compound & space group & system & theory & remark & ballistic conductance per unit width at E − E$_F$ = -0.2 eV [G₀/nm] & ballistic conductance per unit width at E − E$_F$ = -0.1 eV [G₀/nm] & ballistic conductance per unit width at E − E$_F$ = +0.1 eV [G₀/nm] & ballistic conductance per unit width at E − E$_F$ = +0.2 eV [G₀/nm] \\
\hline
NbSi2 & P6222 & free-standing 0.37 nm thick (10-10) film, 5 atomic layers, both faces Si-terminated and cut 0.66 Å above the next Si layer, 300 K, current along [1-210] & RPBE on rescaled r2SCAN geometries & not checked against measurements; very sensitive to the Fermi level & 2.91 & 2.56 & 3.38 & 3.19 \\